Simulation summary

| crystal | space group | functional | remark | electron effective mass [m_e] |
|---|---|---|---|---|
| Li₅InO₄ | P2/m, #10 | DFT-LDA | - | 0.52 |
| cesium hexafluorotantalate | Fm3̄m, #225 | PBEsol+D3(BJ)-ATM | doubtful | 6.79 |
| RbKAuAs | Ama2 | r2SCAN meta-GGA | - | 0.37 |
| TiGeP₂O | Cc, #9 | WC | doubtful: this method may have relaxed the cell to another structure than the given one | 0.55 |
| Sr₂PtO₄ | Imma, #74 | r²SCAN+rVV10 | - | 1.26 |
| CdMgZnTe₃ | Cc, #9 | r2SCAN meta-GGA | - | 0.14 |
| SrMg5Te6 | C2/m | r2SCAN meta-GGA | - | 0.30 |
| KZrF5 | Immm | DFT-LDA | doubtful | 2.67 |
| KLi₂As | R3m, #160 | MVS | - | 0.28 |
| Mg4TeS3 | Cm | SCAN+rVV10 | - | 0.28 |
| BaTa2O6 | P-31m | DFT-LDA | doubtful | 2.03 |
| K₂MgI₄ | I4/mmm, #139 | r2SCAN meta-GGA | - | 0.64 |
| Mg₂InSbO₆ | R3, #146 | DFT (PBEsol) | - | 0.30 |
| Na₂HOCl | P2₁/m, #11 | mTASK | - | 0.52 |
| NaSr₂AsO | P4/mmm, #123 | HSE12s | - | 0.24 |
| Ag2ZnGeS4 | I-42m | DFT-LDA | - | 0.10 |
| Hg₃In₃As₂PSe₃ | Cm, #8 | HSE06 hybrid DFT | - | 0.03 |
| HfSn₃S₃Se₅ | P3m1, #156 | HSE06+D3(BJ) | - | 0.42 |
| H₂HgF₄ | C2/m, #12 | optB88-vdW | - | 0.50 |
| MgLu₂SiO₆ | I4/m, #87 | WC | - | 0.72 |
| Cs₂HgPbS₄ | C2, #5 | DFT (PBEsol) | - | 0.46 |
| Al5PAs2Sb2 | R3m | HSE06 hybrid DFT | doubtful | 0.34 |
| Cd₂ZnSeTeS | Cc, #9 | HISS | - | 0.14 |
| Hf₂PtS₄Se₂ | P3m1, #156 | DFT-LDA | - | 0.44 |
| HgBe₃S₃Se | R3m, #160 | PBEsol+D3(BJ) | - | 0.32 |
| AgNaSn2Br6 | R3 | SCAN+rVV10 | - | 0.79 |
| KCdYF₆ | P312, #149 | HSE06 hybrid DFT | - | 0.65 |
| barium sulfate | I4₁/amd, #141 | r2SCAN meta-GGA | - | 0.53 |
| MgZnCdSe₃ | P2₁, #4 | r2SCAN meta-GGA | - | 0.16 |
| Pb2In2O5 | P4/mmm | r2SCAN meta-GGA | - | 0.35 |
| lutetium titanate | C2/m, #12 | r2SCAN meta-GGA | doubtful | 2.54 |
| MgCd₂BeSe₄ | Pm, #6 | DFT (PBEsol) | - | 0.13 |